Calculated properties

When the Al-B pair (Al on Cu's site and interstitial B) in Cu (Fm-3m) (108-site supercell) is calculated with r²SCAN (remark: not checked against measurements; the lone B has another site of nearly the same energy; may not be converged with the k-mesh), the binding energy (of the most stable configuration found, positive if they attract) is 0.008 eV.